Calculated properties

formula, case, functional, remark, mean length of the stretching bonds [Å]
α-cristobalite SiO2(101) with 4.9 single silanols per nm², "band of the symmetric C-H stretch of CH2 bonded to C and O (the higher in wavenumber of 2 such; one mode per cell) at the reacting site after the step O-HfCl3* + glycol → O-HfCl2(OCH2CH2OH)* + HCl (earlier: HfCl4 binds at O-H and loses Cl as HCl), 1.6 nm² cell", DFT-PBEsol, another conformer than in r2SCAN+rVV10; the product may have lower forms, 1.105